compound	symmetry	case	method	remark	result
YScN₂	-	slab model of the (110) surface, t_film ≈ 10 Å, surface ∥ parent {100}_cubic, outermost Y → Al	hybrid DFT (HSE06)	-	calculated Eg 1.46 eV
tetragonal TaNbC₂	P4/mmm	-	MACE-MPA-0 (machine-learned potential)	without LO-TO splitting	ω_max(Γ) 538 1/cm